Simulation summary

[r2SCAN+rVV10] C2/m Ga4GeO8(001) on F-43m InP(100), fit 2: separation work = 0.733 J m-2, closest atomic contact across the interface = 2.18 angstrom, potential step due to the interface dipole = 0.328 eV
[r2SCAN+rVV10] BaSb2O6(11-20) on top of monoclinic Ga2O3(100): separation work = 1.46 J m-2, closest atomic contact across the interface = 1.89 angstrom, potential step due to the interface dipole = 0.0757 eV
[r2SCAN+rVV10] MgCu2(111) on top of Cu(111): separation work = 3.36 J m-2, closest atomic contact across the interface = 2.47 angstrom, work function of MgCu2 minus that of Cu = -0.442 eV
[r2SCAN+rVV10] PaIr3(110) on top of α-W(110): separation work = 5.95 J m-2, closest atomic contact across the interface = 2.54 angstrom, work function of PaIr3 minus that of W = -0.253 eV
[r2SCAN+rVV10] Pt(111) on top of YAg(110): separation work = 4.30 J m-2, closest atomic contact across the interface = 2.60 angstrom, work function of Pt minus that of YAg = 2.43 eV
[r2SCAN+rVV10] Cu3Au(100) on top of HoN(100) (remark: this method failed a lab check: work of separation): separation work = 1.93 J m-2
[r2SCAN+rVV10] In(101) on ThO2(111) (remark: this method failed a lab check: a work of adhesion's change between two substrates): ideal work of separation (W_sep) = 0.560 J m-2, interfacial work of adhesion (bounded above by 2γ of the metal) = 0.558 J m-2, Young's contact angle = 85.4 degrees
[r2SCAN+rVV10] Fm-3m LaS(100) on P-42m AgIn5Se8(001) (remark: this method failed a lab check: work of separation): separation work = 0.931 J m-2
[r2SCAN+rVV10] cubic CuI(110) on top of ScAlO3(100), lattice match 2: separation work = 0.450 J m-2, closest atomic contact across the interface = 1.93 angstrom, potential step due to the interface dipole = 0.638 eV
[r2SCAN+rVV10] Nb(110) on Sn-terminated Ti2SnC(0001): ideal work of separation (W_sep) = 3.65 J m-2, interfacial work of adhesion (bounded above by 2γ of the metal) = 3.65 J m-2, Young's contact angle = 61.9 degrees, interlayer distance at the interface = 2.38 angstrom
[r2SCAN+rVV10] IrSi(011) on top of Ni2Si(100): separation work = 3.40 J m-2, closest atomic contact across the interface = 2.20 angstrom, work function of IrSi minus that of Ni2Si = 0.308 eV
[r2SCAN+rVV10] PtCoO2(01-12) on top of Pt(110), lattice match 3: separation work = 2.60 J m-2, closest atomic contact across the interface = 2.06 angstrom, work function of PtCoO2 minus that of Pt = -0.169 eV